Q: What does PBEsol give for lanthanum dititanate in Cmc2₁ (+2.4% shear strain between [010] and [100])?
A: The effective mass of electrons is 1.42 mₑ.

Q: What does PBEsol give for Al₃As₂Sb in Cm (remark: doubtful)?
A: The effective mass of electrons is 0.32 mₑ.